Computed values

We ran DFT (PBEsol) on a (100) slab of CdMnS2 (Pmn21) (4.1 Å thin film) and found that its E_vac − E_CBM is 4.03 eV.
We ran rSCAN on a (001) slab of lithium scandate (P41212) (4.9 Å thin film) and found that its E_vac − E_CBM is 1.48 eV.
When a (110) slab of aluminum arsenide (8.1 Å thin film) is calculated with DFT (PBE), the E_vac − E_CBM is 4.20 eV. As measured, AlAs (zincblende, F-43m) has an electron affinity of 3.51 eV (298 K).
When a (100) slab of alpha-cadmium sulfate (Pmn21) (16.4 Å thin film) is calculated with DFT (PBE), the E_vac − E_CBM is 4.82 eV.